Computed values

We ran r2SCAN+rVV10 on Cs$_{2}$MgPu$_{2}$S$_{6}$ in C2/m and found that its absolute local spin moment on Pu including SOC is 3.81 μB and its total spin moment M$_{spin}$ with spin–orbit coupling (SOC) is 7.72 μB per formula unit.
When YPd$_{5}$Ga$_{2}$ in Immm is calculated with DFT-r2SCAN, the shortest Pd–Ga bond length is 2.41 Å and the shortest Y–Pd bond length is 3.17 Å.
When NaLiPbSe$_{2}$ in C2/m is calculated with r2SCAN+rVV10 shifted to the HSE06 gap, the computed energy difference ΔE (absorption onset minus band gap) is 0.24 eV, the direct absorption onset at α = 10 μm⁻¹ is 2.84 eV, the direct absorption coefficient at 589 nm is 0.00 per μm and the limiting efficiency of a 0.5-micrometre-thick solar cell based on the direct absorption spectrum is 14.4 %.
When La$_{2}$YRu in Cmcm is calculated with DFT-r2SCAN, the number of electrons in occupied 4d states per Ru atom is 7.4 and the Ru 4d-band center vs. E$_{F}$ (occupied states) is -2.06 eV.